Q: What does HSE06 give for the Ta(Hf)–N(i) center in m-HfO2 (minimum-energy configuration at every charge state) (remark: the pair may not be bound; the supercell may bias an open shell's anisotropy; not checked against measurements)?
A: The shift of the defect formation energy on -1.5% hydrostatic volume change, q = +3, Fermi level pinned at the valence band maximum is 14 meV, the shift of the defect formation energy on +1.5% hydrostatic volume change, q = +3, Fermi level pinned at the valence band maximum is -60 meV, the change in defect formation energy at -2% biaxial strain in the (001) plane for charge state +3, with the Fermi level at the VBM is -66 meV, the change in defect formation energy at +2% biaxial strain in the (001) plane for charge state +3, with the Fermi level at the VBM is -90 meV, the change in defect formation energy at -1% strain under uniaxial stress along [100], charge state +3, Fermi level at the VBM is -68 meV and the change in defect formation energy at +1% strain under uniaxial stress along [100], charge state +3, Fermi level at the VBM is 61 meV.

Q: What does HSE06 give for the Hf(Al)–H(i) center in theta-Al2O3 (minimum-energy configuration at every charge state) (remark: not checked against measurements)?
A: The ΔE^f (q = 0, hydrostatic, ΔV/V_0 = -1.5%) is 271 meV, the ΔE^f (q = 0, hydrostatic, ΔV/V_0 = +1.5%) is -262 meV, the ΔE_form (-2% biaxial strain, (001) plane, q = 0) is 668 meV, the ΔE_form (+2% biaxial strain, (001) plane, q = 0) is -622 meV, the formation energy change ΔE_form of the defect in charge state 0 (uniaxial stress ∥ [100], -1% strain) is 104 meV and the formation energy change ΔE_form of the defect in charge state 0 (uniaxial stress ∥ [100], +1% strain) is -98 meV.